Task: estimate the ωB97X-D3(BJ) result for gaseous Mo(CO)3(PF3)⁻ (doublet, anion of: tricarbonyl(trifluorophosphine)molybdenum).
Answer: largest C-Mo-P angle 95 degrees